Computed values

Q: What does DFT-r2SCAN give for a Zn atom (bonded to 4 O; 3.57 Å from the defect) at interstitial H (charge +1; as a hydroxyl; nearest metals In at 2.6 Å, In at 2.7 Å, Zn at 3.0 Å, Zn at 3.6 Å and Zn at 3.8 Å) in low-density amorphous structure of InGaZnO4 at 4.75 grams per cubic centimetre (remark: such values missed their lab check; a learned potential made the glass)?
A: The quadrupole coupling C_Q of ⁶⁷Zn is 26.8 MHz and the field-gradient asymmetry η is 0.66.